* Bi1 In1 O6 W1 in Pca2_1, no. 29: r²SCAN+rVV10 E_f -1.97 eV/atom
* CsIr4Ga2Si2 in P4/mmm: r²SCAN E_f -0.37 eV/atom